## Si(100)-(2×1), with one OH and one H on each dimer, and every OH on the same side of the row, recoil ejection of Si from the surface, kick along the outward normal to the Si atom, which has 4 Si-Si bonds to the surface and lies 3.26 Å below the highest atom, 1.18 nm² cell at 0 K
PBEsol on r2SCAN geometries results
remark: the same calculation in r2SCAN missed its lab check on differences between elements' cohesive energies
frozen-atom removal energy (to take neutral Si far away with every atom frozen): 9.13 eV

## HfO2(-111) (monoclinic), bare slab with 0.8 HF per nm² added, recoil ejection of HfF from the surface, collective kick of the HfF unit (shared ligands in) along the surface normal, outward, 6 Hf–O and 1 F–Hf bonds to the surface, Hf at −1.71 Å relative to the highest atom, 1.31 nm² cell, 0 K
PBEsol on r2SCAN geometries results
remark: not checked against measurements
frozen-atom removal energy (to take neutral HfF far away with every atom frozen): 22.02 eV